First-principles data

gaseous ScCp2 (name: bis(cyclopentadienyl)scandium) was studied in binary-encounter-Bethe (BEB) theory on G0W0 levels//ωB97X-D3(BJ) (remark: not checked against measurements), where its maximum total electron ionization cross section σ_max equals 29.4 Å² and its position of the maximum in the electron ionisation cross-section equals 70 eV.
The (Mg_C–Vac_C) defect complex in diamond (carbon) (energetically preferred configuration in each charge state) was studied in DD-r2SCAN (remark: the spin is unsure), where its (-/0) charge transition level above the VBM equals 2.52 eV, its shift per unit pressure of the (0/-1) defect level measured from the valence band edge, E_T − E_V equals 0 meV/GPa and its pressure coefficient of the (0/-1) transition level relative to the conduction band, as depth below the CBM equals 5 meV/GPa.
Within r2SCAN+rVV10 on rescaled r2SCAN geometries, interstitial P in MoN in Pnma (most stable site, P taken from P2 gas) (remark: not checked against measurements; the defect's cell may have distorted, which slightly raises its energy; the small cell strains the interstitial, raising its energy) is found to have a dissolution energy neglecting zero-point vibrations of 3.53 eV and a ZPE-corrected solution energy (ZPE from r2SCAN) of 3.59 eV.
The (Mg_Al–Vac_O) defect complex in theta-alumina (charge 0, spin 1/2, on the O site with 3 Al at a mean 1.83 Å and the Al site with 6 O at a mean 1.93 Å, about C1 symmetry, nucleus: Mg with 5 O at 1.95 to 2.10 Å, part of the defect, 3.33 Å from the atom with the most spin) was studied in r2SCAN on HSE06 geometries (remark: this charge is never the stable one; the isotropic part lacks core polarization), where its ²⁵Mg isotropic hyperfine coupling constant equals -6.51 MHz and its anisotropic ²⁵Mg hyperfine coupling constant b (A∥ = a + 2b) equals -1.13 MHz.
Within ωB97M-V//ωB97X-D3(BJ), the gas-phase dissociation WCl5(thf)⁺ → WCl4(thf)⁺ + Cl (thf: tetrahydrofuran) (remark: not checked against measurements; far from the other functionals) is found to have a 0 K dissociation energy of 1.94 eV.
a near-interface V_Si under pseudomorphic Ge on the (001) face of Si (3.4 Å into the Si from interface 1, at a site bonded to 4 Si) was studied in TASK (remark: one site in one model; a nearby site is lower; a lower state of another sort isn't counted; the defect moves or rebonds away from this site; the same calculation in HSE06 missed its lab check), where its effective correlation energy U for defect charge q = -1 equals 0.06 eV.
A Ga atom (neighbours O at 1.90, 1.93 and 1.99 Å; H at 1.51 Å; nearest metal Ga at 2.94 Å; 1.51 Å from the defect) at an O vacancy holding one H (charge +1; as H on metal; the missing O was bonded to 3 Ga; nearest metals Ga at 1.6 Å, Ga at 2.8 Å, Ga at 3.0 Å, Ga at 3.1 Å and Ga at 3.3 Å) in amorphous-phase Ga2O3 was studied in HSE06 ΔSCF on r2SCAN geometries (remark: not checked against measurements; a learned potential made the glass; without the cell's charged background, about 0.2 eV higher per unit of positive charge), where its Ga 2p binding energy relative to the average for gallium in the defect-free film equals 0.36 eV.
Within rev-vdW-DF2, a parallel bilayer van der Waals heterostructure of MgCl2 on PtSe2 undergoing interlayer sliding from AbC AbC to AbC BcA (stacking listed bottom to top, anions in uppercase, layers strained to a common in-plane lattice constant) (remark: not checked against measurements; sensitive to the choice of valence shells) is found to have an interlayer binding energy (in AbC BcA stacking) of 13.61 meV/Å², an energy barrier for sliding out of AbC BcA stacking of 12.07 meV per unit cell, a sliding barrier per area (out of AbC BcA stacking) of 1.026 meV/Å², an E_b for sliding from AbC AbC stacking of 10.97 meV per unit cell and a peak interlayer shear stress (out of AbC BcA stacking) of 236 MPa.
The reaction O-H* + GaMe3 → O-GaMe2* + CH4 (first ligand exchange) on hydroxylated wurtzite ZnO(10-10) with 3.0 terminal OH, 3.0 bridging OH and 3.0 H2O per nm² (1.34 nm² supercell) was studied in r2SCAN+rVV10, where its Bader charge on the reacting H atom in the transition state equals 0.42 e, its Bader charge on the reacting Ga atom in the transition state equals 1.48 e and its Bader charge on the reacting C atom in the transition state equals -0.46 e.
Ag randomly substituted for Ru in ruthenium (Ru) in P6_3/mmc (12.0 defects per 100 lattice sites) was studied in PBEsol, where its d_min(Ag–Ag) equals 2.65 Å, its d_min(Ag–Ru) equals 2.60 Å and its d_min(Ru–Ru) equals 2.50 Å.
Within r2SCAN+rVV10//rev-vdW-DF2, the decomposition of SiH3Br* into SiH3* and Br* over the Mo/Si-terminated (110) facet of MoSi2 in its tetragonal phase (remark: the same calculation in rev-vdW-DF2 missed its lab check; it probably has a faster way to split) is found to have a transition-state energy relative to the adsorbed reactant of 0.07 eV and a transition-state energy referenced to the vapor-phase reactant of -1.73 eV.
aqueous Si-O bond rupture in the Si(NH2)3-OSiH3 cluster model of Si oxynitride with H2F3⁻ as the etching species (associative attack at 1 molar etchant, with 3 more water molecules included explicitly) was studied in ωB97M-V/C-PCM//B3LYP-D4 (remark: this method missed its lab check), where its G(INT3, adduct) − G(separated reactants) at 25 °C equals -33.3 kJ/mol, its ΔG(TS4) vs. separated reactants (Si-O breaks, H transfer, 25 °C) equals 12.7 kJ/mol and its Gibbs free energy of the product complex relative to the separated reactants at 25 °C equals -24.8 kJ/mol.
Within TASK on r2SCAN+rVV10 geometries, hexagonal MoS2 (2H, P63/mmc) with 6.25% I occupancy of the S site (2.3×10²¹ I atoms/cm³) (layered bulk crystal, periodic neutral dopants, pristine r2SCAN+rVV10 cell, no SOC) (remark: the same calculation in HSE06 missed its lab check; the band edge that is followed isn't the host's outermost in this method; its carriers are neither clearly free nor bound) is found to have a theoretical change in E_g with doping (host-like valence edge to host-like conduction edge) of -0.245 eV.
Within RPBE, Cd substituting for Ti at the (11-21)[1-100] symmetric tilt grain boundary in hcp Ti (one Cd atom per 0.25 nm² of boundary, pulled along its normal at 0 K with the lateral lattice held, 36-site bicrystal 5.1 Å across at its narrowest with boundaries 13 Å apart, strain counted from the clean bicrystal's length, tension positive) (remark: a lower structure of the boundary may exist; the cell's two boundaries interact; the boundary hardly binds this guest, so it's unlikely to reach this coverage) is found to have a normal stress at 13.5% elongation of 10.0 GPa.
The point defect N_i in cuprite cuprous oxide (at the energy minimum of the migration path) was studied in r²SCAN (remark: a rival form or path lies close; the supercell may bias an open shell's anisotropy; not checked against measurements), where its min eig(P_ij), elastic dipole tensor, q = +1, E_F − E_VBM = 0 (positive for expansion) equals 0.5 eV, its intermediate principal component of the defect elastic dipole in charge state +1, Fermi energy at the valence-band maximum, positive for a defect that expands the host equals 0.8 eV and its highest principal component of the elastic dipole tensor, P_max (charge state +1, Fermi level at the valence band maximum, positive for expansion of the host) equals 3.2 eV.
Within rev-vdW-DF2, SiH2CH3 on Co/Si-terminated CoSi(100) with 3.4 preadsorbed CH2CHCH2 per nm² (supercell area of 1.17 nm²) (remark: this method missed its lab check on clean surfaces; the layer rearranges into a higher form than its reference, and a lower one may exist) is found to have a reaction energy to form it from the gases CH4, SiH4 and H2 of -0.28 eV and a ΔΔE_ads vs. clean surface (positive = weaker binding) of 0.74 eV.
Within scalar-relativistic Hartree-Fock, the isolated neutral Ta–Hg diatomic system (lowest potential curve found, separated-atom asymptote set to zero) (remark: not checked against measurements) is found to have an E_int at R = 0.45 Å of 7705.3 eV, an E_int at R = 0.5 Å of 5401.2 eV, an E_int at R = 0.6 Å of 2749.8 eV, an E_int at R = 0.7 Å of 1517.7 eV, an E_int at R = 0.8 Å of 876.6 eV and an E_int at R = 0.9 Å of 523.8 eV.
an O vacancy near the interface of SiO2 on the polar faces of 4H-SiC (2.6 Å into the amorphous SiO2 from interface 1, the Si face, (0001), of 4H-SiC against SiO2) was studied in r²SCAN (remark: one site in one model; shallow levels aren't counted), where its stable charge state q at E_F = E_V (4H-SiC) equals 2 e and its equilibrium defect charge with E_F aligned to the bottom of the conduction band of 4H-SiC equals 0.00 e.
Within ωB97M-V//r2SCAN+rVV10, the reaction Zr* + 4 F* + N2H4(g) → Zr vacancy + ZrF4(N2H4)(g) at a top Zr atom (originally bonded to 6 F) on beta-ZrF4 (100) (1.54 nm² supercell) (remark: not checked against measurements) is found to have a ΔE_rxn per atom removed (overall reaction) of 2.41 eV.
the reaction SiH3CH2CHCH2* → SiH2CH2CHCH2* + H* on Ni/Si-terminated NiSi(010) (axes b < a < c) was studied in r2SCAN+rVV10//rev-vdW-DF2 (remark: the same calculation in rev-vdW-DF2 missed its lab check), where its transition-state energy relative to the adsorbed reactant equals 0.17 eV and its transition-state energy referenced to the vapor-phase reactant equals -3.02 eV.
Within r2SCAN molecular dynamics, one impact of a neutral 15 eV Ar atom on chlorinated monoclinic HfO2(-111), with 2.3 terminal Cl and 6.9 bridging Cl per nm² (incident along the normal, aimed at a point 0.1 Å from the middle of the widest gap between the top atoms, on a line that passes 0.14 Å from O 0.6 Å below the top and 1.89 Å from Hf 0.1 Å below the top, slab at 0 K) (remark: not checked against measurements; the total energy wasn't well conserved; one trajectory, not a mean) is found to have an Ar kinetic energy after reflection of 1.68 eV and a final-to-initial energy ratio of scattered Ar of 11.2 %.
Al0.75Sc0.25N (wurtzite), O content 6.25% of anion sites, compensating cation vacancies 2.08% of cation sites ((0001) film with ε_xx = ε_yy = -3% in the film plane, one Al35Sc12N45O3 SQS supercell, all dipoles reversed together via the layered hexagonal structure) was studied in PBEsol, where its P_sp (half the switching charge along c) equals 128.3 μC cm⁻².
Within PBEsol, zinc blende GaN with Mg on 16.7% of the cation sites and Ge on 16.7% of the cation sites (stress-free, one quasi-random Ga32Mg8Ge8N48 cell) (remark: not checked against measurements) is found to have a cell parameter a of 4.520 Å.
Within r²SCAN, an O atom (bonded to 1 In and 2 Ga; 3.29 Å from the defect) at interstitial H (charge -1; as a hydroxyl; nearest metals Ga at 2.4 Å, Ga at 2.4 Å, Ga at 2.5 Å, Ga at 2.7 Å and In at 2.9 Å) in amorphous In-Ga oxide (In:Ga = 1:2) (remark: not checked against measurements; a learned potential made the glass; metals trap two of the electrons, and in HSE06 such forms are almost never as stable as charge +1; includes a lasting rearrangement of the glass; without the cell's charged background, about 0.2 eV higher per unit of positive charge; with the core hole its sign may differ) is found to have an initial-state ΔBE(O 1s) vs. the O mean in the defect-free film of 0.10 eV and an initial-state O 1s core-level binding energy shift relative to the same atom in the defect-free structure of -0.04 eV.